rhombohedral BaCd₂As₂O₈ (R-3) was studied in DFT-r2SCAN, where its electric field gradient (EFG) Vzz at arsenic nuclei equals -7.41 ×10²¹ V/m², its η of the EFG at As equals 0.00, its absolute value of eQV_zz/h at the arsenic nucleus equals 55.7 MHz and its As NQR frequency ν_NQR (highest line) equals 27.9 MHz.
Within r2SCAN+U, YCu3(OH)6Cl3 (P-3m1) is found to have an electric field gradient (EFG) Vzz at oxygen nuclei of 9.18 ×10²¹ V/m², a η of the EFG at O of 0.79, an absolute value of eQV_zz/h at the oxygen nucleus of 5.68 MHz, an O NQR frequency ν_NQR (highest line) of 1.56 MHz, an electric field gradient (EFG) Vzz at hydrogen nuclei of 3.83 ×10²¹ V/m² and a η of the EFG at H of 0.04.